4H-silicon carbide, pair made of magnesium on the silicon site and a silicon-on-carbon antisite defect, on the quasi-cubic site of C and the quasi-cubic site of Si, net spin 1 μB at charge +3 and 2 μB at charge +2 by DD-r2SCAN (remark: it has rearranged away from the named sites; one charge is never the lowest (negative U)) -> (3+/2+) defect level above the top of the valence band 1.33 eV, (3+/2+) defect level below the bottom of the conduction band 2.17 eV
rock-salt MgO with 4 B for Mg and 2 Mg vacancies in 16 formula units, lowest arrangement found, stress-free, space group Cm, pseudocubic axes a ≤ b ≤ c, single domain at 0 K and fixed strain by r2SCAN+rVV10 with PBEsol's Born charges and ε∞ (remark: this method missed its lab check; the rock-salt cell is partly reconstructed; r2SCAN+rVV10 misses the rise in permittivity seen in real (Be,Mg)O films) -> avg. static dielectric constant κ 7.40, static dielectric tensor component εaa 7.29, total (electronic + ionic) dielectric constant along b 7.29, total (ionic + electronic) dielectric constant in the c direction 7.61
clean GaAs(110) under −3.0% biaxial strain, reaction PH3(g) → PH2* + H* (dissociative adsorption; PH2 goes to the Ga atom and H to the As atom) at two bonded surface atoms (bare Ga and bare As), periodic surface cell, 1.27 nm² by RPBE//r2SCAN+rVV10 (remark: not checked against measurements) -> adsorption energy before reaction (negative if bound) -0.15 eV, E(product) − E(separated reactants) 0.15 eV
short-circuited RuAl(001)/Zn₀.₆₇Mg₀.₃₃O(0001)/RuAl(001) capacitor with a wurtzite film and Al-terminated electrodes, 8-cation-plane alloy film, zigzag-chain minority-cation order, CsCl-type RuAl strained to match, abrupt contacts, single-domain state by r2SCAN+rVV10 (remark: the same calculation in HSE06 missed its lab check; the electrode is strained by up to 5.9%; sensitive to the k-mesh; carriers spilled into the film in r2SCAN+rVV10, so barriers and fields reflect a pinned band edge, not the interface) -> EC − EF at the interface that the polarisation points away from -0.30 eV, electron Schottky barrier height with polarization pointing toward the interface -0.63 eV, hole Schottky barrier height with polarization pointing away from the interface 2.45 eV, hole injection barrier at the electrode to which the polarization points 2.78 eV
HfSiO4 in I41/amd, Ti on Hf's site, charge -2, spin 1, about Cs symmetry, nucleus: O with 1 Si at 1.60 Å, 1 Hf at 2.05 Å and 1 Ti at 2.30 Å, 2.3 Å from the atom with the most spin, mean of 2 alike by r2SCAN on HSE06 geometries (remark: in a test radical the isotropic part was over 25% off the all-electron value) -> ¹⁷O hyperfine coupling (Axx + Ayy + Azz)/3 -3.12 MHz, axial component of the ¹⁷O hyperfine tensor, (A∥ − A_iso)/2 0.46 MHz
the reaction Ru(C2H5)Cp(CO)2* → RuCp(CO)2* + C2H5* on Ru(10-15) precovered with 4.1 C2H5 per nm², 1.69 nm² cell by RPBE//rev-vdW-DF2 (remark: the reactant is unbound in this method, so this means little) -> activation energy from the adsorbed reactant 0.75 eV
amorphous In-Ga-Zn oxide (In:Ga:Zn = 2:1:1), O atom (bonded to 1 In and 2 Ga; 2.60 Å from the defect) at interstitial H (charge -1; as H on metal; nearest metals Ga at 1.6 Å, In at 2.6 Å, Ga at 2.7 Å, Zn at 2.7 Å and Ga at 2.8 Å) by r²SCAN (remark: not checked against measurements; a learned potential made the glass; usually not the lowest form at this charge; without the cell's charged background, about 0.2 eV higher per unit of positive charge; with the core hole its sign may differ) -> initial-state O 1s core-level shift (CLS) from the mean O binding energy in the defect-free film -0.33 eV, O 1s binding energy shift without final-state effects, relative to the same atom in the absence of the defect -0.15 eV
pristine In₀.₅Ga₀.₅As(110), etch step *AsH + HF(g) → F (on 1 Ga) + *AsH-H (HF splitting its H-F bond; once the site has reacted with 1 HF), supercell cross-section 1.46 nm² by HSE06-D3(BJ)//r2SCAN+rVV10 (remark: not checked against measurements; the alloy is an ordered stand-in) -> reactant adsorption energy (negative if bound) -0.98 eV, energy change on forming the product from the separated reactants 0.16 eV
Al₇BN₈ in Cm, iridium on the aluminum site, ordered-alloy cell, site 4b, N coordination number 4, mean interatomic distance to these N atoms 1.90 Å by G0W0 from r2SCAN + r2SCAN relaxation energies (remark: spin-orbit coupling matters here, and is left out; less sure for a partly filled d or f shell; the host's gap may be too narrow; not converged with the cell's size; not checked against measurements) -> (2+/+) defect level above the top of the valence band 1.88 eV, (-/2-) defect level above the top of the valence band 3.68 eV, (2-/3-) defect level above the top of the valence band 4.42 eV
zinc-blende CdTe in F-43m, F on Te's site, charge -1, C2v symmetry, local vibrational mode: the highest of 2, an asymmetric Cd-F-Cd stretch by r²SCAN -> harm. freq. 346 1/cm, harmonic mode frequency ω (64-site supercell, Brillouin zone sampled at one point) 346 1/cm
rutile TiO₂ with 2 Y_Ti and 1 V_O per 8-f.u. cell, lowest-energy config. found, fully strained (101) epi film on SnO₂, SG P1, ideal rutile a, b, c axes by LDA (remark: not checked against measurements; the film keeps a shear from its dopants' order) -> cell length a 4.741 Å, b-axis length 4.733 Å, c lattice parameter 3.098 Å
a single Ti adatom at a B step (with a triangular microfacet) of Pd(111) by r2SCAN+rVV10 (remark: this method missed its lab check on metal adatoms; the adatom is metastable, as it's lower once it enters or rearranges the surface; the slab's magnetism may be an artefact) -> step-foot adsorption energy, E_ads = E(slab+atom) − E(slab) − E(atom) -6.821 eV